First-principles data

At the HSE06 level, KP4N7 (Pnma, No. 62) shows a theoretical direct band gap of 5.41 eV and a theoretical band gap with SOC of 5.37 eV.